When the reaction Ru(tmm)(CO)3 → Ru(tmm)(CO)3* (between the inhibitors; Ru(tmm)(CO)3 = tricarbonyl(trimethylenemethane)ruthenium) at a full inhibitor layer of (dimethylamino)trimethylsilane (bound by SiMe3(NMe2) → SiC5H14N* + ½ H2; 2.0 per nm²) on Mo(110) (clean surface) (supercell area of 1.54 nm²) is calculated with optB88-vdW//r²SCAN+rVV10 (remark: not checked against measurements; the inhibitors move aside, over an unknown barrier; the top may be a constrained point on the way into the layer), the transition-state energy (relative to the separated reactants) is 0.28 eV.
When the (0001) Shockley partial with b = 1/3⟨1-100⟩ and 90° character in InN (indium nitride) (P63mc) (Burgers vector 1/3⟨1-100⟩, line along ⟨11-20⟩, glide plane (0001), core structure: glide set, with the double-period reconstruction, dipole array with cores 17 Å apart) is calculated with r2SCAN (remark: not checked against measurements; the cell has little or no gap, so it may not be converged), the line energy (core, elastic and stacking fault parts, mean of the In and N cores) is 0.888 eV/Å.
We ran r²SCAN+SOC + Boltzmann transport with a constant mean free path on AuIn2 (Fm-3m) (r2SCAN structure) (remark: not checked against measurements) and found that its transverse orbital magnetoresistance Δρ/ρ (averaged over three axes, with field times mean free path at 100 T nm) is 0.98 %, its transverse orbital magnetoresistance Δρ/ρ (averaged over three axes, with field times mean free path at 1000 T nm) is 30 %, its longitudinal orbital magnetoresistance Δρ/ρ (averaged over three axes, with field times mean free path at 100 T nm) is 0.57 % and its longitudinal orbital magnetoresistance Δρ/ρ (averaged over three axes, with field times mean free path at 1000 T nm) is 17 %.
When an O vacancy near the interface of an amorphous SiO2 layer on a MoS2 monolayer (2.5 Å into the amorphous SiO2 from interface 1, total charge 0, reaction: Si-Si + HF → Si-F + H-Si) is calculated with HISS (remark: one path at one site in one model; not checked against measurements), the energy of the initial state relative to the neutral site alone and HF in the gas is -0.25 eV, the energy of the transition state relative to the neutral site alone and HF in the gas is 0.91 eV and the energy of the final state relative to the neutral site alone and HF in the gas is -3.10 eV.
When (Zn, Si)-codoped w-GaN with Zn on 16.7% and Si on 16.7% of cation sites ((0001) film, ε_xx = ε_yy = +2%, single SQS cell (Ga32Zn8Si8N48), single ferroelectric domain) is calculated with LDA (remark: not checked against measurements), the piezoelectric constant e33 is 1.05 C/m², the piezoelectric constant e31 is -0.24 C/m², the piezoelectric constant e15 is -0.21 C/m² and the piezoelectric constant e31,f of a clamped film is -0.52 C/m².
When Pb at the Si position (Pb_Si) in low quartz (SiO2) is calculated with HSE06, the distance from the Pb atom to its nearest neighbour, O (charge +1) is 1.96 Å, the displacement of the Pb atom from the lattice site (charge +1) is 0.68 Å, the distance from the Pb atom to its nearest neighbour, O (charge 0) is 1.98 Å, the displacement of the Pb atom from the lattice site (charge 0) is 0.14 Å, the distance from the Pb atom to its nearest neighbour, O (charge -1) is 2.12 Å and the displacement of the Pb atom from the lattice site (charge -1) is 0.24 Å.
When gaseous CuCp2 (name: bis(cyclopentadienyl)copper) is calculated with ωB97M-V//ωB97X-D3(BJ) (remark: not checked against measurements; spin-contaminated), the vertical ionization energy is 7.17 eV.
When an O vacancy with added S near the interface of amorphous HfO2 on amorphous InGaZn4O7 (0.2 Å into the amorphous HfO2 from interface 1) is calculated with HSE06 (remark: one site in one model; one charge is only metastable; includes a wider rearrangement of the stack; this method missed its lab check), the transition level above valence band of amorphous InGaZn4O7 (+4/+3) is 3.20 eV and the transition level above valence band of amorphous InGaZn4O7 (+2/+1) is 2.99 eV.
When the reaction Mo(NH)F6* → Mo(NH)F5* + F* on Mo/N-terminated β-Mo2N(001) is calculated with r²SCAN+rVV10//rev-vdW-DF2 (remark: this method puts whole depositions too far uphill; may include the slab's own magnetism), the reaction energy (each species adsorbed separately) is -1.39 eV.
We ran r2SCAN on the threading edge (a-type) dislocation in ZnO (P63mc) (Burgers vector 1/3⟨11-20⟩, line along [0001], glide plane (1-100), core structure: 8 ring, dipole array with cores 18 Å apart) (remark: not checked against measurements) and found that its shortest Zn-O bond (at the core) is 1.86 Å and its longest Zn-O bond (at the core) is 2.10 Å.
We ran HSE06 on Re at the Zn position (Re_Zn) in ZnInGaO4 (zinc indium gallium oxide) (R3m) and found that its zero phonon line (electron capture at charge +4) is 2.08 eV, its relaxation energy (electron capture at charge +4) is 0.94 eV, its mean phonon energy (electron capture at charge +4) is 84 meV, its lower bound on the Huang Rhys factor (electron capture at charge +4) is 11.3, its classical barrier to nonradiative capture (electron capture at charge +4) is 0.34 eV and its emission peak if radiative (electron capture at charge +4) is 1.14 eV.
When the gas-phase ion-pair formation e⁻ + PhCOOH → C7H5O2⁺ (SMILES [O]C(=O)c1ccccc1) (rearranged) + H⁻ + e⁻ (parent molecule: benzoic acid) is calculated with r²SCAN-D4//ωB97X-D3(BJ) (remark: not checked against measurements), the thermochemical threshold energy at 0 K is 11.27 eV.